| Crystal | Symmetry | System | Method | Remark | Result |
|---|---|---|---|---|---|
| AlBN<sub>2</sub> | P3m1 | (0001) plane strained biaxially by -3.6%, remaining dimensions unchanged | HSE06 | doubtful: it includes the strain energy of another functional's geometry | energy relative to the unstrained cell 20.15 meV/atom |
| TiMoCoAu | P4mm | +1.6% biaxial strain in the (001) plane | PET-OMAD-S (machine-learned potential) | - | energy relative to the unstrained cell 7.227 meV/atom; mean in-plane stress, positive in tension 5.023 GPa |
| rhombohedral Sb | R-3m | +1.5% biaxial strain in the (11-20) plane | PET-MAD-S 1.6 (machine-learned potential) | - | energy relative to the unstrained cell 2.676 meV/atom; mean in-plane stress, positive in tension 0.925 GPa |
| willemite-II Si3N4 | I-43d | +1.5% uniaxial strain along [111] | GFN1-xTB (tight binding) | - | energy relative to the unstrained cell 2.348 meV/atom; uniaxial stress, positive in tension 4.817 GPa |
| HfWO<sub>4</sub> | P2<sub>1</sub> | uniaxial [100] strain of +3.6% | PET-OMAD-S (machine-learned potential) | - | energy relative to the unstrained cell 8.285 meV/atom; uniaxial stress, positive in tension 7.177 GPa |
| NaAuTe | P63/mmc | +1% uniaxial strain along [0001] | PBE | - | energy relative to the unstrained cell 0.125 meV/atom; uniaxial stress, positive in tension 0.234 GPa |
| Si6Ge5Sn | Cm | +1.5% shear strain between [010] and [100] | GFN1-xTB (tight binding) | - | energy relative to the unstrained cell 0.468 meV/atom; shear stress 0.417 GPa |
| SiO<sub>2</sub> (silica) | P6<sub>2</sub>22 | -0.8% biaxial strain parallel to (11-20) | Tersoff (force field) | - | energy relative to the unstrained cell 0.864 meV/atom; mean in-plane stress, positive in tension -1.212 GPa |
| GaAlN2 | P3m1 | -1.6% biaxial strain in the (10-10) plane | PET-MAD-S 1.6 (machine-learned potential) | - | energy relative to the unstrained cell 7.027 meV/atom; mean in-plane stress, positive in tension -6.612 GPa |
| Cs<sub>2</sub>TaNbO<sub>6</sub> | Pmm2 | -2.4% biaxial strain parallel to (001) | r2SCAN | - | energy relative to the unstrained cell 13.06 meV/atom; mean in-plane stress, positive in tension -4.771 GPa |
| wurtzite InP | P63mc | +2.4% uniaxial strain along [0001] | PET-OMat-S (machine-learned potential) | - | energy relative to the unstrained cell 5.132 meV/atom; uniaxial stress, positive in tension 2.559 GPa |
| LaIr<sub>3</sub> | R-3m | -1.6% biaxial strain parallel to (0001) | PET-MAD-S 1.6 (machine-learned potential) | - | energy relative to the unstrained cell 7.917 meV/atom; mean in-plane stress, positive in tension -4.396 GPa |